Calculated properties

NbMoTe₄ [Pmn2₁, orthorhombic] by r2SCAN+D4 => crystal density 7.37 g/cm^3, energy above the convex hull of competing phases 16 meV per atom, Fermi-level density of states 0.38 per eV per atom
Cs5C6 [C2221] by r2SCAN+rVV10 => ΔHf 0.01 eV/atom
Ho₂ScRu₂Si₃ [Cmcm, orthorhombic] by r2SCAN => crystal density 7.51 g/cm^3, energy above the convex hull of competing phases 11 meV per atom, Fermi-level density of states 0.41 per eV per atom
Cr₂Ta₂S₇ [P3, trigonal] by r2SCAN => average volume per atom 19.0 Å³/atom
Ti₃N [P6₃/mmc, hexagonal] by r2SCAN => calculated energy band gap 0.00 eV
Nd₂CuGa₃ [P6/mmm, hexagonal] by r2SCAN => average vacancy-set energy 1.64 eV
NaGaSe₂ [I4/mcm, tetragonal] by r2SCAN => crystal density 4.49 g/cm^3, energy above the convex hull of competing phases 21 meV per atom, atomization energy per atom 3.24 eV/atom
GdLuO₃ [Pnma, orthorhombic] by HSE06 => calculated direct band gap 6.05 eV
AuIn [P63/mmc] by r2SCAN => ΔHf -0.28 eV/atom [expt.: AuIn (phase not stated): formation enthalpy -10.8 kcal/mol (298.15 K)]
MgBeSnO₄ [Pnma, orthorhombic] by HSE06 => average volume per atom 9.9 Å³/atom
AgNbO4 [P-1] by r2SCAN => K0 110 GPa
Mg₂MnN₂(011) slab [Immm, orthorhombic] by r2SCAN+rVV10 => γ_surf 1.46 J/m2